amorphous InGaZnO4 cooled from the melt at 270 K/ps, Ga atom (bonded to 4 O; 3.56 Å from the defect) at interstitial H (charge -1; as a hydroxyl; nearest metals Zn at 2.4 Å, Zn at 2.5 Å, In at 2.7 Å, In at 2.8 Å and Ga at 3.2 Å) by LAK on r2SCAN geometries (remark: such values missed their lab check; a learned potential made the glass; metals trap two of the electrons, and in HSE06 such forms are almost never as stable as charge +1) → ⁷¹Ga quadrupolar coupling constant C_Q -19.5 MHz
SiO2 with an amorphous structure, one CO2 molecule, min.-energy site, 1 cell, d(center–nearest atom) = 3.04 Å in pristine glass, min. contact d(O···O) = 3.04 Å by r2SCAN+rVV10 (remark: not checked against measurements; a learned potential made the glass) → solution energy (relative to the free gas, negative if bound) -0.58 eV, zero-point energy correction to the solution energy 0.02 eV